Simulation summary

r²SCAN predicts that CoSb2 in P21212, orthorhombic has a mass per unit volume of 8.33 g/cm^3, a formation energy ΔEcp relative to the most competing phases of 43 meV atom⁻¹, a cohesion energy of 3.36 eV atom⁻¹ and a Fermi-level density of states of 0.18 per eV per atom. Experimentally, CoSb2 (arsenopyrite, P21/c) has a density of 8.37 g/cm³ (298 K).
r²SCAN+rVV10 predicts that CrTc9As19Te in Pm, monoclinic has a mass per unit volume of 7.77 g/cm^3, a formation energy ΔEcp relative to the most competing phases of 56 meV atom⁻¹, a cohesion energy of 4.39 eV atom⁻¹ and a Fermi-level density of states of 0.35 per eV per atom.
revTPSS gives La3CoSi5 in R32, rhombohedral a mass per unit volume of 5.51 g/cm^3 and a Fermi-level density of states of 0.59 per eV per atom.
r²SCAN gives CsIr2Ge2 in I4/mmm, tetragonal a mass per unit volume of 8.80 g/cm^3, a formation energy ΔEcp relative to the most competing phases of 22 meV atom⁻¹, a cohesion energy of 4.85 eV atom⁻¹ and a Fermi-level density of states of 0.54 per eV per atom.